DFT results

With PBEsol, we obtain for KPH [P1, No. 1] a volume of 23.9 Å³/atom.
With mBEEF, we obtain for HfTi5Ge4 [P4/m] a volume of 16.3 Å³/atom.